ordered In₀.₅Ga₀.₅Te [P-6m2] by PBE+D3 => ΔH_f -0.45 eV per atom
Cu2OSe [P-4m2] by MACE-MPA-0 (machine-learned potential) => ΔH_f -0.34 eV per atom
SbVS₄ [P-6m2] by PBE+D3(BJ) => ΔH_f -0.40 eV per atom
ordered Hf₀.₂Zr₀.₈O₂ [I4/m] by SevenNet-0 (machine-learned potential) => ΔH_f -3.35 eV per atom
fluorite-type AuGa₂ by PET-OMAD-S (machine-learned potential) => ΔH_f -0.24 eV per atom
Cd3ZnSSe3 [Pm] by DFT-PBE (remark: doubtful) => ΔH_f -0.65 eV per atom
Ca₂SeSO₂ [R3m] by DFT-PBEsol => ΔH_f -1.73 eV per atom
Pt₃Zn₃Ga₂ [Pmm2] by DFT-PBE => ΔH_f -0.37 eV per atom
AlInO₃ [R-3c] by DFT-PBE => ΔH_f -2.16 eV per atom
Hf₂Si₂PCl [P4mm] by r²SCAN+SOC (remark: doubtful: it includes the strain energy of another functional's geometry) => ΔH_f -0.90 eV per atom
Al₂NP [P-4m2] by DFT (LDA) => ΔH_f -0.88 eV per atom
K3TaBi2O9 [P4/mmm] by DFT-PBEsol => ΔH_f -1.68 eV per atom
CrTiN2 [P4/mmm] by DFT (LDA) (remark: doubtful: it includes the strain energy of another functional's geometry) => ΔH_f -1.36 eV per atom
WS₂ (tungsten(IV) sulfide) [P4₂/mnm] by DFT-r2SCAN => ΔH_f -0.47 eV per atom; vs measured: WS2 (P63/mmc): formation enthalpy = -259.41 kJ/mol (298 K)
RbMn₃As₅O₁₉ [Cm] by PBE+U => ΔH_f -1.69 eV per atom
MgP₂O₆ (magnesium metaphosphate) [P4₂/mnm] by DFT-PBE => ΔH_f -1.78 eV per atom
KAuO₂ (potassium aurate(III)) [P-3m1] by DFT-PBE (remark: doubtful: it includes the strain energy of another functional's geometry) => ΔH_f -0.39 eV per atom
Ba₂ZrNbO₆ [Fm-3m] by DFT-PBEsol => ΔH_f -3.16 eV per atom
corundum divanadium trioxide by DFT-r2SCAN (remark: doubtful: it includes the strain energy of another functional's geometry) => ΔH_f -2.52 eV per atom; vs measured: formation enthalpy = -1219 kJ/mol (298 K)
CdZn5S3Se3 [Cm] by DFT-PBEsol => ΔH_f -0.70 eV per atom
ScTaNO [P-6m2] by MACE-MPA-0 (machine-learned potential) => ΔH_f -2.11 eV per atom
MgMn₂O₄ (magnesium manganese(III) oxide) [Fddd] by WC (remark: doubtful: it includes the strain energy of another functional's geometry) => ΔH_f -2.17 eV per atom
WSiC2 [P3m1] by rVV10 (remark: doubtful: it includes the strain energy of another functional's geometry) => ΔH_f 0.22 eV per atom
In₄GaPSb₄ [Cm] by DFT-r2SCAN => ΔH_f -0.25 eV per atom